First-principles data

| Formula | Symmetry | Case | Method | Result |
|---|---|---|---|---|
| rock-salt LuS | Fm-3m | Cl substituting for S, 25% Cl | SCAN+rVV10 | near-Fermi-level density of states (DOS, window half-width ≈ 0.4 eV) 0.443 states/eV per atom |
| Zr4Sb2AsP | P-3m1, trigonal | - | PBEsol | average volume per atom 21 Å3/atom |
| Y2MnAsO8 | I-4m2 | - | PET-OMat-S (machine-learned potential) | Hill-averaged shear modulus GH 52.79 GPa; VRH-averaged elastic modulus E 138.2 GPa; c11 205.4 GPa; c12 40.97 GPa; c13 83.14 GPa; c33 289.5 GPa |
| Ba8Au2P(100) surface | C2/m, monoclinic | 6.6 Å thin film | HSE06 | near-Fermi-level density of states (DOS, window half-width ≈ 0.2 eV) 1.121 states/eV per atom |